With DFT (PBEsol), we obtain for Ti substituting for Si at the coincidence interface of Si-terminated CoSi2(111) with N-terminated WC-type TaN(0001) (one solute atom per 0.86 nm², matched at 7:12 surface cells, rotated by 10.9°, TaN strained by -2.2% and -2.2%) (remark: not checked against measurements; an idealized interface, with no sites tried inside the TaN; a lower structure may exist; the clean interface may be only metastable) a solute segregation energy to the energetically preferred site from a substitutional site in bulk CoSi$_{2}$ (negative if bound) of -2.08 eV.